Compound	Case	Theory	²⁷Al quadrupolar coupling constant [MHz]	η_EFG	Spin density integrated over the atom's Voronoi cell [electrons]	s-orbital spin population in the atom's PAW sphere [electrons]	p-projected spin magnetization within the atom's PAW sphere [electrons]	d-orbital spin population in the atom's PAW sphere [electrons]
alpha-aluminum oxide	In replacing Al, charge +1, spin 1/2, about C1 symmetry, nucleus: Al with 6 O at 1.82 to 2.00 Å, 1.86 Å from the atom with the most spin	HSE06	-2.99	0.71	-0.009	-0.003	-0.005	-0.002